First-principles data

formula & symmetry & system & functional & isotropic ¹⁴N hfcc [MHz] & ¹⁴N dipolar HFCC A_dip (A∥ = A_iso + 2A_dip) [MHz] & ¹⁴N nuclear quadrupole coupling constant [MHz] & N↑ − N↓ in the atom's Voronoi cell [electrons] \\
\hline
beta-silicon nitride & P6_3/m, No. 176 & C_N-C_Si, charge 0, spin 1/2, on the N site with 3 Si at a mean 1.73 Å, about Cs symmetry, nucleus: N with 3 Si at 1.73 to 1.74 Å, 2.85 Å from the atom with the most spin, mean of 2 alike & PBEsol on HSE06 geometries & 4.83 & 3.45 & -1.74 & 0.065 \\